[PBE0] KAuS2O8 [P-1]: calculated VBM–CBM gap = 4.2 eV
[r2SCAN+SOC] ScMnRuGe2 [I-4m2]: calculated VBM–CBM gap = 0.0 eV
[LDA] Cd4Bi2O [I4/mmm], lattice fixed to that of Ca4Bi2O: calculated VBM–CBM gap = 0.0 eV
[PBEsol+DMFT] Co2FeSi [Fm-3m], +3% uniaxial strain along [111]: calculated VBM–CBM gap = 0.0 eV
[HSE06+D3(BJ)] LuOI [P4/nmm]: calculated VBM–CBM gap = 4.2 eV
[HISS] ordered WSe1.5Te0.5 [R3m]: calculated VBM–CBM gap = 1.2 eV
[r2SCAN+D3(BJ)] SO2 [Aea2], at 3 GPa: calculated VBM–CBM gap = 2.4 eV
[r2SCAN] Ge2Si11C [Imm2] (remark: doubtful: the gap is so narrow that the bands may be crossed or inverted): calculated VBM–CBM gap = 0.0 eV